Calculated properties

alpha-quartz SiO2 [P3221, #154], Hg_Si defect, most stable configuration of each charge state
functional: DFT-HSE06
remark: a doubtful state; depends on the cell's size; not checked against measurements
change in defect formation energy at -1.5% volumetric strain under hydrostatic deformation, charge state 0: 131 meV
change in defect formation energy at +1.5% volumetric strain under hydrostatic deformation, charge state 0: -126 meV
ΔE_form (-2% biaxial strain, (001) plane, q = 0): 421 meV
formation enthalpy change of the defect in charge state 0 with uniaxial loading along [100] to -1% strain, preferred orientation: 32 meV
formation enthalpy change of the defect in charge state 0 with uniaxial loading along [100] to +1% strain, preferred orientation: -146 meV

a-Al2O3 with a surface OH coverage of 7.2 per nm², reaction O-H* + RuCpEt(CO)2 → O-Ru(C5H5)(CO)2* + C2H6 (RuCpEt(CO)2 = dicarbonyl(cyclopentadienyl)(ethyl)ruthenium), in-plane cell area 1.11 nm²
functional: optB88-vdW//r2SCAN+rVV10
remark: r2SCAN+rVV10 missed its lab check on barriers; one patch of a glass that a learned potential made; the saddle may be that of another motion; the slab has a lower form
transition-state energy relative to the separated reactants: 0.59 eV

the Σ57 (558)[1-10] symmetric tilt grain boundary in bcc Mo
functional: RPBE
remark: not checked against measurements
work of separation into two free surfaces: 4.07 J m-2

gas-phase dissociative electron attachment e⁻ + AlMe3(OMe2) → AlMe3⁻ + Me2O
functional: r2SCAN-D4//ωB97X-D3(BJ)
remark: not checked against measurements
minimum energy thermochemically required for the reaction at 0 K: 0.78 eV

[Cu(C4H5NO4)(H2O)]- in aqueous media, distorted T-shaped, singlet, ligand bound by 1 amine N and 1 carboxyl O; ligand, in any protonation state: iminodiacetate
functional: B3LYP-D4/C-PCM with no outer waters
O–H bond length for the most positively charged H: 0.970 Å
E_ZPE: 327.4 kJ mol⁻¹
Cu coordination number: 3

gas-phase reaction cyclo[CH(CH2CH3)CH2CH2CH2CH2CH2] → cyclo[CH(CH2CH3)CH2CH2CH2CHCH] + H2
functional: ωB97M(2)//PBE0-D3(BJ)
remark: not checked against measurements
heat of reaction, ΔH, at 298 K: 125.2 kJ mol⁻¹

gas-phase ion-pair formation e⁻ + GeCl3(StBu) → GeCl2(StBu)⁺ + Cl⁻ + e⁻
functional: ωB97M-V//ωB97X-D3(BJ)
remark: not checked against measurements
minimum energy thermochemically required for the reaction at 0 K: 7.56 eV

cleavage of the Ti(NH2)–NH2 bond in gas-phase Ti(NH2)2
functional: ωB97M-V//ωB97X-D3(BJ)
remark: not checked against measurements
D_0: 4.03 eV

aqueous cleavage of the P-O bond of PO(OH)2-OSi(OH)3 (a cluster model of phosphosilicate glass) by water (helped by H3PO4), 3 additional explicit water molecules, 1 M etchant, associative mechanism
functional: r2SCAN-D4/SMD//B3LYP-D4
remark: this method missed its lab check; the change with temperature is unreliable
common logarithm of the transition-state theory (TST) rate per bond per second in 1 molar etchant at 80 °C: -2.5
common logarithm of the transition-state theory (TST) rate per bond per second in 1 molar etchant at 160 °C: -0.9

SiMe4 adsorbed on AlN(0001), with NH2 on three in four of the top Al atoms and NH3 on the rest, adsorbed as the whole molecule, 1.00 per square nanometre
functional: r2SCAN+rVV10
remark: the slab has an unscreened polarization field
closest nonbonded H···H contact between adsorbate and surface: 2.24 Å

reaction Rh(EtCp)(cod)(g) + 0.9911 chd(g) → Rh(s) + 2.743 cyclo[C(CHCH3)CHCHCHCH](g) + 1.746 CH4(g), chd: 1,3-cyclohexadiene, cod: 1,5-cyclooctadiene
functional: CCSD(T) with measured sublimation enthalpies
ΔrH(298 K): 1.29 eV

gas-phase ion-pair formation e⁻ + AsH2(iPr) → AsH2⁻ + iPr⁺ + e⁻
functional: r2SCAN-D4//ωB97X-D3(BJ)
remark: not checked against measurements
minimum energy thermochemically required for the reaction at 0 K: 8.46 eV

gaseous BMe2(SiCl3), name: dimethyl(trichlorosilyl)borane
functional: ωB97M-V//ωB97X-D3(BJ)
hole-orbital RMS radius (vertical ionisation): 2.2 Å

oxygen interstitial defect in amorphous In-Ga-Zn oxide of metal composition In:Ga:Zn = 3:1:1, site with a peroxide configuration at q = 0, O–Ga = 1.97 Å and O–In = 2.19 Å on one O, O–Zn = 2.01 Å and O–In = 2.20 Å on the other
functional: HSE06 (relaxed in HSE06)
remark: a learned potential made the glass; not checked against measurements, and a related check on crystals missed; one site in one model; a lower form of another sort isn't counted
effective U of the defect: -1.39 eV

otherwise H-covered Si(001)-2×1, reaction SnH4(g) → SnH3* + H* (dissociative adsorption) at the two atoms of one dimer (bare Si and bare Si), 2.36 nm² cell
functional: HSE06-D3(BJ)//r2SCAN+rVV10 with a ωB97M-V cluster correction
remark: not checked against measurements
adsorption energy prior to reaction, negative for binding: -0.60 eV
reaction energy from separated reactants to product: -2.79 eV

reaction Ir(EtCp)* + H* → Ir* + EtCpH* on Al/Ir-terminated IrAl(110), EtCpH: 1-ethylcyclopentadiene
functional: r2SCAN+rVV10//rev-vdW-DF2
remark: the same calculation in rev-vdW-DF2 missed its lab check; a much lower path may exist; DFT didn't follow the whole path
ΔE‡ from the separately adsorbed reactants: 2.30 eV

Al-doped polar orthorhombic HfO2 (Pca2₁) with Al on 6.25% of cation sites and charge-compensating vacancies on 1.56% of O sites, (001) film with εxx = εyy = -1% in the film plane, one quasirandom Hf30Al2O63 supercell, monodomain, index 1 for the long axis, index 3 for the polarization direction relative to fluorite
functional: DFT-PBEsol
remark: not checked against measurements
stiffness coefficient C11: 375 GPa
stiffness coefficient C22: 394 GPa
stiffness coefficient C33: 409 GPa
stiffness coefficient C23: 141 GPa
stiffness coefficient C13: 116 GPa
stiffness coefficient C12: 161 GPa

β-Ga2O3 [C2/m], Li on Ga's site, on the Ga site with 4 O neighbours at a mean 1.84 Å, net spin 2 μB at charge 0 and 1 μB at charge -1
functional: DD-r2SCAN
remark: the host also self-traps holes; from an extrapolated curve; such barriers missed their lab check, and real ones can be far lower
ΔEb for hole capture, q = -1 (classical, from potential energy curves along the configuration coordinate): 0.18 eV

gaseous ZrCl3(OtBu), name: (tert-butoxo)trichlorozirconium
functional: ωB97M-V//ωB97X-D3(BJ)
cation energy change on optimisation from the neutral molecule's geometry: -0.87 eV
anion relaxation energy (E_relaxed − E_neutral geometry): -0.76 eV

gas-phase dissociation MoO2Cl2(py) → MoOCl2(py) + O, py: pyridine
functional: ωB97M-V//ωB97X-D3(BJ)
remark: not checked against measurements; a ground state's spin is unsure
D_0: 5.20 eV

a-HfO2 with a surface OH coverage of 6.7 per nm², reaction C3H9Si* + H2O → C3H10OSi + H* at a full inhibitor layer of methoxytrimethylsilane (bound by SiMe3(OMe) + H* → SiC3H9* + CH4O; 2.5 per nm²), at a gas pressure of 10 Pa, in a 1.19 nm² simulation cell
functional: transition-state theory on rev-vdW-DF2//r2SCAN+rVV10
remark: r2SCAN+rVV10 missed its lab check on layers' densities and losses; one patch of a glass that a learned potential made; with estimated vibrations
log10(r_net / s⁻¹) per site at 150 °C, competing reactions neglected: -14.0
log10(r_net / s⁻¹) per site at 250 °C, competing reactions neglected: -11.3
log10(r_net / s⁻¹) per site at 350 °C, competing reactions neglected: -9.4
log10(r_net / s⁻¹) per site at 450 °C, competing reactions neglected: -8.0

gas-phase dissociation SnCl4(PMe3)⁻ → SnCl4⁻ + PMe3
functional: ωB97M-V//ωB97X-D3(BJ)
remark: not checked against measurements
dissociation energy D_0: 0.38 eV

low-density amorphous structure of InGaZnO4 at 4.75 grams per cubic centimetre, H atom (neighbours In at 1.86 Å (which has 4 O), In at 2.02 Å (5 O); nearest O at 2.77 and 2.82 Å) at an O vacancy holding one H (charge 0; as H on metal; the missing O was bonded to 2 In and 1 Ga; nearest metals Ga at 1.8 Å, In at 2.2 Å, In at 2.4 Å, Ga at 3.3 Å and Zn at 3.3 Å)
functional: HSE06 on r2SCAN geometries
remark: not checked against measurements; a learned potential made the glass; it may ionize in a larger cell; this form is never the stable one in HSE06
¹H isotropic hyperfine parameter a: 45.4 MHz
¹H hyperfine coupling tensor principal component (smallest in magnitude): 42.2 MHz
principal value of A(¹H) with the second-largest magnitude: 42.3 MHz
principal value of A(¹H) with the largest magnitude: 51.7 MHz

Ru(0001) (clean surface), reaction [C2H3O2]* + Ru(dmbd)(CO)3 → [C2H3O2]Ru(dmbd)(CO)2* + CO (Ru(dmbd)(CO)3 = tricarbonyl(2,3-dimethylbutadiene)ruthenium) at a full inhibitor layer of acetic acid (bound by AcOH → C2H3O2* + ½ H2; 7.6 per nm²), in-plane cell area 1.57 nm²
functional: optB88-vdW//r2SCAN+rVV10
remark: not checked against measurements
energy of the adsorbed products relative to the separated reactants: 1.58 eV
E(separated products) − E(separated reactants): 1.62 eV